Computed values

## Y2FeAu in P4/mmm
DFT-r2SCAN results
highest nuclear quadrupole resonance frequency of gold: 122 MHz

## ordered Hf₀.₅Zr₁.₅C in P3̄m1
DFT-r2SCAN results
highest nuclear quadrupole resonance frequency of zirconium: 1.77 MHz

## Ba₄AuGa in P4/mmm
r2SCAN+rVV10 results
highest nuclear quadrupole resonance frequency of gallium: 5.52 MHz

## UOs₄B₄ in I4₁/acd
DFT-r2SCAN results
highest nuclear quadrupole resonance frequency of boron: 0.249 MHz

## Pt₃AgB in R3̄m
DFT-r2SCAN results
highest nuclear quadrupole resonance frequency of boron: 0.185 MHz

## La4Ni in I4/m
DFT-r2SCAN results
highest nuclear quadrupole resonance frequency of nickel: 2.29 MHz

## Li(O₂)₄ in R3̄m
DFT-r2SCAN results
highest nuclear quadrupole resonance frequency of lithium: 0.049 MHz

## HgBeSe₂ in Pna2₁
DFT-r2SCAN results
highest nuclear quadrupole resonance frequency of beryllium: 0.029 MHz

## CaLa2Pt9 in R-3m
DFT-r2SCAN results
highest nuclear quadrupole resonance frequency of lanthanum: 1.79 MHz

## Fr₄RbHg₃F₁₂ in Im3̄m
DFT-r2SCAN results
highest nuclear quadrupole resonance frequency of mercury: 72.7 MHz